Ni₇Ag₂₄SrF₄₈ (space group P1̄) / r2SCAN+U / volume per atom 13.7 Å3/atom
TiBa₃O₅ (space group P4/nmm) / DFT-r2SCAN / ρ_calc 5.61 g/cm3 / cohesive energy of the solid 5.80 eV/atom
Pd₇Mn₂I (space group I4/mmm) / DFT-r2SCAN / modulus of elasticity in shear 28 GPa / elastic modulus 70 GPa
Cs2MgS3 (space group Pbcm) / DFT-HSE06 / calculated minimum direct band gap 3.21 eV